Calculated properties

Calculations on tetragonal NaAsTe2 in P4/mbm (at 3 GPa) with PBEsol yield an a of 7.047 Å, a c lattice constant of 3.821 Å, a calculated density of 6.181 g/cm³, an average nearest-neighbor distance of 2.940 Å, a minimum distance from As to its nearest neighbors of 2.867 Å and a largest As–ligand distance in the first coordination shell of 2.867 Å.